Calculated properties

NiSbO4 in I41md, on the lattice of NiPO4 / r2SCAN meta-GGA / total magnetic moment per atom 0.17 Bohr magnetons per atom
Sr2MnReO6 in Fm-3m / optB86b-vdW+U (remark: doubtful) / total magnetic moment per atom 0.38 Bohr magnetons per atom [experiment: Sr2MnReO6 (double perovskite, P21/c): saturation moment per atom = 0.28 μB (4.2 K, at 5 T)]